Compound  System  Functional  Remark  Energy to desorb the etch product [eV]
hexacoordinate site on the (011̄2) face of GaF₃  reaction GaCl* + 2 F* → Ga vacancy + GaF2Cl(g) at a top Ga atom (originally bonded to 6 F), 2.01 nm² cell  RPBE//r2SCAN+rVV10  not checked against measurements  1.78
HfF₄(100)  reaction Hf(hfac)4* → Hf vacancy + Hf(hfac)4(g) at a top Hf atom (originally bonded to 6 F), 1.52 nm² cell  RPBE//r2SCAN+rVV10  not checked against measurements; a state may be metastable; crowded by its periodic images  -2.24
ZnF₂(110)  reaction Zn(Me2amd)2* → Zn vacancy + Zn(Me2amd)2(g) (Me2amd = N,N'-dimethylacetamidinate) at a top Zn atom (originally bonded to 5 F), 1.65 nm² cell  HSE06-D3(BJ)//r2SCAN+rVV10  not checked against measurements; a state may be metastable  3.44
MgCl₂(101̄4)  reaction Mg(OCH3)2* → Mg vacancy + Mg(OCH3)2(g) at a top Mg atom (originally bonded to 5 Cl), 1.56 nm² cell  r2SCAN+rVV10  not checked against measurements  4.67